compound	symmetry	functional	remark	excess enthalpy over a mechanical mixture of P6/mmm TaB$_2$ and P6/mmm MoB$_2$ [meV/atom]
TaMo$_2$B$_6$	R-3m	PBE	doubtful: the cell and its end members may not have kept one structure	-12.94
Ta$_2$MoB$_6$	R-3m	rSCAN	doubtful: the cell and its end members may not have kept one structure	4.423